Computed values

We ran scalar-relativistic ωB97M-V on an isolated pair of neutral Ag and Sn atoms (lowest electronic state found, relative to the separate atoms) (remark: not checked against measurements) and found that its two-body interaction energy at 2.4 Å separation is -1.426 eV.
We ran binary-encounter-Bethe (BEB) theory on Hartree-Fock orbitals with an ωB97M-V threshold on gaseous GaF2(OH) (name: difluoro(hydroxo)gallium) (remark: not checked against measurements) and found that its electron-impact total ionization cross section (TICS) at 200 eV is 5.62 Å², its electron-impact total ionization cross section (TICS) at 500 eV is 3.86 Å² and its electron-impact total ionization cross section (TICS) at 1000 eV is 2.53 Å².
We ran PBEsol ΔSCF on r2SCAN+rVV10 geometries on a surface O atom (bonded to 2 H and Al; donating 2 H bonds to O; level with the surface's top heavy atom; one of 3 alike) of AlN(0001) with its top Al layer fully capped by OH and H<sub>2</sub>O in a 3:1 ratio (remark: its lab check passed, but had no case like this; the slab has an unscreened polarization field; the surface is metastable, as it has a lower form) and found that its O 1s CEBE (vs. vacuum, calibrated to one measured line) is 538.30 eV.
We ran PBE0-D3(BJ)//ωB97X-D3(BJ) on gaseous Ga(CH2tBu)Cl2 (name: dichloro(neopentyl)gallium) and found that its IP_vert is 9.98 eV.
We ran LAK on r2SCAN geometries on an O atom (bonded to 1 In and 2 Ga; 3.50 Å from the defect) at an O vacancy (charge 0; the missing O was bonded to 2 In and 1 Ga; nearest metals In at 1.7 Å, In at 1.9 Å, Ga at 2.3 Å, In at 3.3 Å and In at 3.7 Å) in amorphous In-Ga-Zn oxide (In:Ga:Zn = 3:1:2) (remark: such values missed their lab check; a learned potential made the glass; it may ionize in a larger cell) and found that its ¹⁷O QCC (C_Q) is 4.75 MHz.
When 1/3[-12-10](10-10) slip in CdSe (cadmium selenide) in P6<sub>3</sub>mc (glide between the more closely spaced pair of atomic layers, 1.25 Å apart) is calculated with PBEsol on r2SCAN geometries (remark: not checked against measurements), the unstable SFE with both in-plane and out-of-plane relaxation is 848 mJ/m².
When an O atom (bonded to 2 In and 1 Zn; 1.51 Å from the defect) at interstitial H (charge +1; as a hydroxyl; nearest metals Ga at 2.3 Å, Ga at 2.3 Å, Zn at 2.5 Å, In at 2.9 Å and In at 3.0 Å) in low-density amorphous structure of InGaZnO<sub>4</sub> at 5.53 grams per cubic centimetre is calculated with LAK on r2SCAN geometries (remark: such values missed their lab check; a learned potential made the glass; includes a lasting rearrangement of the glass), the ¹⁷O QCC (C_Q) is 2.83 MHz.
When a substrate-free HfO<sub>2</sub> film with a thickness of 5 cation layers, cut parallel to the (111) plane of the polar Pca21 crystal (polarization along c, H<sub>2</sub>O adsorbed on both sides, 4 per side per 45 Å² surface cell) is calculated with r2SCAN+rVV10 (remark: not checked against measurements; some molecules are loosely bound and turn easily; sensitive to the arrangement of H), the vacuum level difference between the polar faces (positive minus negative) is -1.76 eV and the ionization potential change ΔI compared with the bare slab (bulk valence band top to vacuum level, both faces averaged) is -1.53 eV.
We ran ωB97M-V/SMD//B3LYP-D4 on the third transition state in the aqueous cleavage of the B-O bond of B(OH)2-OSi(OH)3 (a cluster model of borosilicate glass) by HF2⁻ (3 further explicit waters, etchant at 1 mol/L, associative path; at this point: B-O breaks and H transfer) and found that its B-O Wiberg bond order (bond to the leaving group) is 0.26, its IAO net charge q(B) of the central atom is 0.99 e and its IAO charge on the leaving O is -0.86 e.
We ran RPBE//rev-vdW-DF2 on AlH3 adsorbed on Al/Sc-terminated Al3Sc(111) (remark: the same calculation in rev-vdW-DF2 missed its lab check on binding energies; some starts fell apart, so it may be short-lived) and found that its ΔG of adsorption at 200 °C and a pressure of 10 Pa, harmonic adsorbate model is -0.26 eV, its ΔG of adsorption at 300 °C and a pressure of 10 Pa, harmonic adsorbate model is -0.02 eV and its ΔG of adsorption at 400 °C and a pressure of 10 Pa, harmonic adsorbate model is 0.21 eV.
When CH<sub>3</sub>CH<sub>2</sub>CH<sub>2</sub>* → CH<sub>3</sub>CHCH<sub>2</sub>* + H* on Ni/Si-terminated NiSi(111) is calculated with RPBE//rev-vdW-DF2 (remark: not checked against measurements), the Δ<sub>r</sub>E for separately adsorbed species is 0.04 eV.
We ran r²SCAN on a vacancy of In next to interstitial H in zinc-blende InP in F-43m (charge -2, C3v symmetry, atom: the defect's H, with 1 P as neighbours) and found that its highest single-atom vibrational wavenumber with all other atoms frozen is 2321 1/cm, its middle principal Einstein frequency of the atom with the rest of the lattice held fixed is 579 1/cm and its single-atom vibrational frequency in the softest direction with all other atoms frozen is 576 1/cm.
When a P<sub>Al</sub> center in alpha-aluminum oxide (minimum-energy configuration at every charge state) is calculated with HSE (remark: the supercell may bias an open shell's anisotropy; not checked against measurements), the ε(0/-1) − E<sub>VBM</sub> at ΔV/V = -1.5% (hydrostatic) is 6.208 eV, the ε(0/-1) − E<sub>VBM</sub> at ΔV/V = +1.5% (hydrostatic) is 6.065 eV, the defect level E(0/-1) − E<sub>v</sub>, (001) biaxial strain of -2% is 6.554 eV and the defect level E(0/-1) − E<sub>v</sub>, (001) biaxial strain of +2% is 5.536 eV.
When H-decorated O vacancy near the interface of amorphous SiO<sub>2</sub> on amorphous InGaZnO<sub>4</sub> (2.2 Å deep in a-InGaZnO<sub>4</sub>, measured from interface 1) is calculated with HSE (remark: one site in one model; the passivant doesn't stay bonded at the defect; its depth differs with its charge), the total spin moment in charge state +2 is 1 Bohr magnetons, the H–O bond length, the shortest bond of the H atom, in charge state +2 is 0.982 Å, the atomic charge of H in the intrinsic atomic orbital basis, charge state +2 is 0.38 e and the Hirshfeld spin population of the most spin-polarized atom, Ga, charge state +2 is 0.33 Bohr magnetons.
When an isolated neutral In–Sb atom pair (lowest-energy electronic solution found, interaction potential in units of the bare nucleus–nucleus Coulomb energy) is calculated with scalar-relativistic r2SCAN (remark: not checked against measurements), the V(r)/[Z₁Z₂e²/(4πε₀r)] at a separation of 0.35 Å is 0.0902, the V(r)/[Z₁Z₂e²/(4πε₀r)] at a separation of 0.4 Å is 0.0718, the V(r)/[Z₁Z₂e²/(4πε₀r)] at a separation of 0.45 Å is 0.0587, the V(r)/[Z₁Z₂e²/(4πε₀r)] at a separation of 0.5 Å is 0.0485, the V(r)/[Z₁Z₂e²/(4πε₀r)] at a separation of 0.6 Å is 0.0331 and the V(r)/[Z₁Z₂e²/(4πε₀r)] at a separation of 0.7 Å is 0.0224.
We ran r2SCAN+rVV10 on a parallel bilayer of InSe in AbbA AbbA stacking (-2% in-plane biaxial strain, sites labeled bottom to top, uppercase for anions and lowercase for cations) (remark: not checked against measurements) and found that its energy referenced to the AbbA BccB configuration is 77.47 meV per unit cell and its vertical separation between the closest atomic planes of neighboring layers is 3.869 Å.